{"formula": "VCrIr₃Co₃", "sg": "P6̄m2, hexagonal", "xc": "r²SCAN", "remark": "doubtful", "N(E) within ~0.2 eV of EF [states/eV per atom]": 0.715, "spin polarisation near the Fermi level [%]": -47.24, "highest spin moment of any atom [μ_B]": 2.712}
{"formula": "LaCr₂Ge₂C", "sg": "P4/mmm, tetragonal", "xc": "HSE06", "N(E) within ~0.4 eV of EF [states/eV per atom]": 0.336, "spin polarisation near the Fermi level [%]": 43.37, "highest spin moment of any atom [μ_B]": 2.387}